Calculated properties

compound & symmetry & system & theory & substitution energy E_sub [eV] \\
\hline
ScRhCu4 & F-43m & hafnium incorporated on the scandium sublattice, 1 of 4 replaced & DFT-HSE06 & 0.2 \\
Hf3Te & P1 & selenium incorporated on the tellurium sublattice, 1 of 8 replaced & DFT-HSE06 & -0.7 \\